Simulation summary

Compound; Space group; System; Theory; Remark; Result
Sc2RhIn; P4/mmm; -; DFT-r2SCAN; -; "crystal density 6.52 g/cc; formation energy ΔEcp relative to the most competing phases 30 meV/atom; E_coh per atom 4.76 eV atom⁻¹; DOS at the Fermi level 0.62 per eV per atom"
monoclinic NaAlO₂; P2₁/c, #14; -; DFT-PBEsol; -; magnetization M 0.00 μ_B/atom
monoclinic Ga₈Ge₂O₁₅; C2/m, #12; -; DFT-r2SCAN; -; formation energy from the elements -1.86 eV atom⁻¹
orthorhombic Cu₂SiS₃; Imm2, #44; -; DFT-r2SCAN; -; "rigidity modulus 38 GPa; elastic modulus (E) 101 GPa"
Be6GeO8; P-42m; temperature: 300; DFT-r2SCAN; -; "c-axis lattice thermal conductivity at 300 K from the Boltzmann transport equation with r2SCAN 56.25 W m⁻¹ K⁻¹; lattice thermal conductivity enhancement on isotopic purification at 300 K (r2SCAN) 6.1 %"
cubic Ba₈Sc₃Sb₅O₂₄; Pm3̄m, #221; -; DFT-r2SCAN; -; volume per atom 14.2 Å3/atom
Nb2RuS6; Cm; temperature: 300; r2SCAN+rVV10; -; c-axis lattice thermal conductivity at 300 K from the Boltzmann transport equation with r2SCAN 6.88 W m⁻¹ K⁻¹
monoclinic Cs₃AlBi₂; P2₁/c, #14; temperature: 300; Boltzmann equation in PET-MAD, on a structure that the potential relaxed and DFT didn't; -; "coherence fraction κC/κL at 300 K (MLIP, BTE) 40.24 %; MLIP-BTE ratio of four-phonon to total scattering for heat-conducting modes at T = 300 K 13.9 %; phonon MFP at 50% of cumulative κL at 300 K from the Boltzmann transport equation with an MLIP 5.7 nm; BTE-calculated a-axis lattice thermal conductivity κL at T = 300 K using a machine learning potential (MLP) 0.21 W m⁻¹ K⁻¹; lattice thermal conductivity along the b axis at 300 K from the Boltzmann transport equation with a machine-learning potential 0.19 W m⁻¹ K⁻¹; c-axis lattice thermal conductivity at 300 K from the Boltzmann transport equation with a machine-learned potential 0.19 W m⁻¹ K⁻¹"
orthorhombic HfZr₃O₆S₂; Pcca, #54; -; DFT-r2SCAN; -; formation energy from the elements -3.24 eV atom⁻¹
PdTc2O8; P-4; -; DFT-HSE06; -; computed E_gap 2.71 eV
tetragonal Mg₂Ga₄Sn; I4/mmm, #139; -; DFT-r2SCAN; -; magnetization M 0.00 μ_B/atom
VS3; P21/m; -; Boltzmann equation in r2SCAN+rVV10; without scattering by spins; "κph anisotropy ratio (max/min, 300 K, r2SCAN-BTE) 10.45; lowest directional κL at 300 K (r2SCAN, phonon BTE) 1.28 W m⁻¹ K⁻¹; directionally averaged lattice thermal conductivity κL at 300 K from the r2SCAN phonon BTE 8.05 W m⁻¹ K⁻¹; mean phonon thermal conductivity κph at 300 K and 50 nm grain size calculated using r2SCAN with van der Waals corrections 4.7 W m⁻¹ K⁻¹"